formula	system	functional	remark	result
gaseous InMe(OH)2⁺	doublet, cation of: dihydroxo(methyl)indium	ωB97X-D3(BJ)	-	Hirshfeld charge q(In) 0.96 e; sum of Hirshfeld atomic charges over the CH3 ligand 0.08 e; Hirshfeld charge per hydroxo ligand -0.02 e; Hirshfeld ρs(In) -0.01; CH3 spin population (Hirshfeld) -0.01; Hirshfeld spin population per hydroxo ligand 0.51
N in place of one Nb atom 1.2 Å below the Si-terminated NbSi2(10-12) surface	N relaxes off the site	rev-vdW-DF2	-	z(N) − z(top atoms of clean surface) 0.31 Å; distance of N from the ideal lattice position 1.85 Å; nearest N–Si separation 1.68 Å; AIM atomic charge q_N -1.93 e; largest shift in a host atom's position 1.06 Å
CH₃CHCH(ads) → CH₂CHCH(ads) + H(ads) on Si-terminated CoSi₂(111)	-	harmonic transition-state theory on optB88-vdW//rev-vdW-DF2	the same calculation in rev-vdW-DF2 missed its lab check on barriers	log10 of the rate constant of the forward reaction in s⁻¹ at 200 °C 1.4; log10 of the rate constant of the forward reaction in s⁻¹ at 300 °C 3.4; log10 of the rate constant of the forward reaction in s⁻¹ at 400 °C 4.9; log10 of the reverse reaction rate per site in s⁻¹ at unit coverages and 300 °C 5.3
boron-doped wurtzite Al₀.₇₅Sc₀.₂₅N (4.17% of cation sites)	unstressed, disorder represented by a single Al₃₄Sc₁₂B₂N₄₈ quasirandom cell	LDA	not checked against measurements	a lattice parameter 3.183 Å; cell length c 4.902 Å
(0001) surface of β-Si₃N₄ covered with NH₂ (6.0 nm⁻²) and NH (6.0 nm⁻²)	reaction N-SiH2(NEt2)* + NH2 → N-SiH(NEt2)* + NH3 (hydrogen abstraction by a radical; following N-H* + SiH2(NEt2)2 → N-SiH2(NEt2)* + HNEt2; the grafted Si is bonded to one NH of the surface), A_cell = 1.50 nm²	HSE06-D3(BJ)//r2SCAN+rVV10 with a CCSD(T) cluster correction	not checked against measurements; no other adsorption site was searched	energy of adsorption of the unreacted species (exothermic taken as negative) -0.21 eV
Ru(0001)-(2×2) with 0.25 ML of O in hcp sites	surface Ru atom (bonded to H, O and 9 Ru; 1.1 Å below the adsorbate-free surface's top heavy atom) beside the adsorbed product of the step Pt(MeCp)Me3 → C9H15Pt* + H* (Pt(MeCp)Me3 dissociates at a C-H bond of the ring's methyl), at a coverage of 0.99/nm²	PBEsol ΔSCF on r2SCAN+rVV10 geometries	its lab check passed, but had no case like this; the product may have lower forms	BE(Ru 3d5/2) relative to the Fermi edge with single-line experimental calibration 279.98 eV; Ru 3d5/2 core-level shift with respect to the substrate line -0.01 eV
non-crystalline In–Ga–Zn oxide with [In]:[Ga]:[Zn] = 1:1:2	Ga atom (bonded to 4 O; 3.94 Å from the defect) at an O vacancy holding one H (charge +1; as H on metal; the missing O was bonded to 1 In and 2 Zn; nearest metals Zn at 1.8 Å, Zn at 1.9 Å, In at 2.8 Å, Zn at 2.8 Å and Zn at 3.3 Å)	r2SCAN	such values missed their lab check; a learned potential made the glass	nuclear quadrupole coupling constant C_Q of ⁷¹Ga 7.8 MHz; quadrupolar asymmetry 0.21
B2 nickel monoaluminide	Li replacing Al (LiAl)	r2SCAN	not checked against measurements	Ω_rel -1.6 Å^3; strain derivative of the formation energy under tensile biaxial strain in the (001) plane 13 meV/%; slope of defect formation energy vs. axial tensile strain, uniaxial stress in the [100] direction 4 meV/%
all-amorphous Al₂O₃-on-InGaZn₄O₇ stack	O atom (bonded to 3 Al at 1.77 to 1.94 Å; 4.7 Å from the defect's centre; 3.6 Å into the amorphous Al2O3 from the interface) at an O vacancy with added 2 H (charge +4; 0.1 Å into the amorphous InGaZn4O7 from the interface) in a stack	r2SCAN ΔSCF on HSE06 geometries	atoms' shifts narrowly missed their lab check; one small model of the interface; includes a wider rearrangement of the stack; the passivant doesn't stay bonded at the defect	EB(O 1s, with defect) − EB(O 1s, same atom without defect) 1.76 eV
Al₀.₇₅Sc₀.₂₅N:P (wurtzite, 8.33% of anion sites substituted)	unstressed, disorder represented by a single Al₃₆Sc₁₂P₄N₄₄ quasirandom cell	r2SCAN+rVV10	-	piezoelectrically stiffened longitudinal sound velocity along the c axis 9.32 km/s
the gas-phase reaction Sn(NEt2)2 → SnH(NEt2) + EtN=CHMe	-	transition-state theory on PBE0-D3(BJ)	not checked against measurements	log10(k∞/s⁻¹) at 200 °C 0.0; log10(k∞/s⁻¹) at 300 °C 2.3; log10(k∞/s⁻¹) at 400 °C 4.0
reaction SbF(g) + e⁻ → Sb⁺(g) + F⁻(g) + e⁻	-	r2SCAN-D4//ωB97X-D3(BJ)	not checked against measurements; an atom's spin-orbit lowering may be too small	Eth (thermochemical, 0 K) 9.79 eV